Formula; Symmetry; System; Method; Change in total magnetic moment of the cell on adding one Cu atom [Bohr magnetons]
Cd3Te2Se; Cc; copper interstitial defect; r2SCAN+rVV10; 0.00
Li2Zn5TiS8; P-4; copper interstitial defect; r²SCAN; 1